First-principles data

HSE06 gives Mn₂C (space group I4/mcm, no. 140) (remark: doubtful: it relaxed to a cell whose proportions differ from the given one's by over 8%) a density of states within about 0.2 eV of the Fermi level of 0.447 states/eV per atom, a spin polarisation near the Fermi level of -13.72 % and a largest spin moment on one atom of 3.588 μB.

r2SCAN gives Au₃AgSr₄P₂Sb₂ (space group Imm2, no. 44) a density of states within about 0.4 eV of the Fermi level of 0.127 states/eV per atom, a highest zone-centre vibration of the computed cell of 235.2 cm⁻¹ and an energy of mixing from Sr2Ag2PSb and Sr2Au2PSb in the P-6m2 structure of 5.258 meV/atom.

HSE12s predicts that GaTiZr₂ (space group P4/mmm, no. 123) has a computed band gap of 0.0 eV.

MACE-MPA-0 (machine-learned potential) predicts that PdLaGe₂Si (space group I4mm, no. 107) (-1% biaxial strain in the (100) plane) has an energy relative to the unstrained cell of 1.840 meV/atom and a mean in-plane stress, positive in tension of -1.502 GPa.

SevenNet-l3i5+D3(BJ) (machine-learned potential) predicts that Zn₃Se₂Te (space group Imm2, no. 44) (+1.5% biaxial strain in the (001) plane) has a volume of 25 Å³/atom.

MS2 predicts that PbGe₄Si (space group P3m1, no. 156) has a volume of 25 Å³/atom.

CHGNet 0.3.0 (machine-learned potential) gives Ti4Cr (space group I4/m) (-1.5% biaxial strain in the (001) plane) (remark: without LO-TO splitting) a top optical phonon of 182 cm-1.

optB86b-vdW predicts that Ag₂Li₆B (space group Fm3̄m, no. 225) (on the lattice of Pd6Ag2B) has a computed band gap of 0.0 eV.

r2SCAN predicts that PdPtFe₂ (space group P4/mmm, no. 123) (+0.8% biaxial strain in the (001) plane) (remark: without LO-TO splitting) has a top optical phonon of 244 cm-1.

r2SCAN predicts that AgWTaTi (space group P4mm, no. 99) (on the lattice of TiTaWRu) has a mean distance to the nearest neighbour of 2.689 Å and a mean distance from the Ag site to its 8 nearest neighbours of 2.805 Å.

HSE06 predicts that Pd₂YMg₂ (space group I4/mmm, no. 139) (on the lattice of Mg2YNi2) has a computed band gap of 0.0 eV.

r2SCAN gives rutile GeO₂ (+1% uniaxial strain along [110]) a mean transverse strain of -0.102 %.

rVV10 predicts that Cd₄MgS₂Se₃ (space group R3m, no. 160) has a computed smallest direct gap of 0.550 eV.

r2SCAN+SOC gives Ru₂La₂GeSi (space group P4mm, no. 99) (at 2 GPa) a volume of 21 Å³/atom.

HSEsol predicts that MgSrK₂P₂ (space group P4̄m2, no. 115) (on the lattice of K2CaMgP2) has a computed band gap of 2.1 eV.

PET-OMat-S (machine-learned potential) gives GaNi₂IrB (space group P4/mmm, no. 123) an energy of formation of -0.2 eV/atom.